DFT results

crystal & space group & functional & result & expt. \\
\hline
PtFeCo$_{3}$Ni$_{3}$ & P4mm & DFT (r2SCAN) & DOS within ~0.2 eV of E$_{F}$ 0.796 states/eV per atom; near-E$_{F}$ spin polarization -66.54 %; maximum atom-resolved spin moment 2.989 μB & - \\
Cu & Fm-3m & revPBE & DOS within ~0.2 eV of E$_{F}$ 0.309 states/eV per atom; mean Fermi velocity ⟨v$_{F}$⟩ 10.82 10⁵ m/s; polycrystalline shear modulus in the Voigt-Reuss-Hill approximation 47.59 GPa; polycrystalline Young's modulus (Hill) 126.9 GPa; elastic constant C$_{11}$ 160.2 GPa; elastic constant C$_{12}$ 110.6 GPa & shear modulus 45 GPa (291 K), Young's modulus 129.8 GPa (isotropic), C11 176.2 GPa (0 K, adiabatic), C12 121.4 GPa (A1, single crystal, 298 K, adiabatic) \\